DFT-PBEsol gives Ru2PtNi in P4/mmm (on the lattice of Fe2PtNi) a net spin moment of 0.00 μB/atom.